[HSE06] WAlN2 (P3m1): incompressibility = 268 GPa
[PBEsol] ordered Ba0.5Ca0.5N6 (Pm): incompressibility = 38 GPa
[PBEsol] TiWAl (I4mm): incompressibility = 169 GPa
[rVV10] TaPt2S2Se4 (P3m1): incompressibility = 45 GPa
[HSE12s] Ti4AlC2S (P-6m2): incompressibility = 175 GPa
[PBEsol] V4GaSiC2 (P-6m2): incompressibility = 205 GPa
[PBEsol] WPt2Cu (P4/mmm): incompressibility = 258 GPa
[PBEsol] YNi2Ge (R-3m): incompressibility = 112 GPa
[PBEsol] Ti2TaBi (P4/mmm): incompressibility = 133 GPa
[PBEsol] InGa5P3As3 (P3m1): incompressibility = 72 GPa
[PET-OMat-S (machine-learned potential)] VCo3S4 (P-43m): incompressibility = 46 GPa
[PET-OMat-S (machine-learned potential)] Cu2CdSnSeSTe2 (Cm): incompressibility = 49 GPa
[PET-OMat-S (machine-learned potential)] GaAl2As2Bi (Cm): incompressibility = 54 GPa
[PBEsol] Nb4SiC2P (P-6m2): incompressibility = 230 GPa
[PBEsol] ordered SrSb0.5As2.5 (Cm): incompressibility = 42 GPa
[PBEsol] MgYGaGe2 (P3m1): incompressibility = 68 GPa
[PBEsol] InAu2Sb (Pm): incompressibility = 94 GPa
[SevenNet-l3i5 (machine-learned potential)] HfMnPt2 (I4/mmm): incompressibility = 145 GPa
[PET-MAD-S 1.6 (machine-learned potential)] Cu7Te (Fm-3m): incompressibility = 117 GPa
[PBEsol] KNaPbHgCl6 (R3): incompressibility = 27 GPa
[SevenNet-l3i5 (machine-learned potential)] ordered Rb0.5Li0.5IO3 (Pm): incompressibility = 10 GPa
[PET-OMAD-S (machine-learned potential)] ordered LiBa0.5Sr0.5P (Imm2): incompressibility = 41 GPa
[PBEsol] Sr2Au3Ge (R-3m): incompressibility = 76 GPa
[PBEsol] TiTa5Pt2 (P-4m2): incompressibility = 235 GPa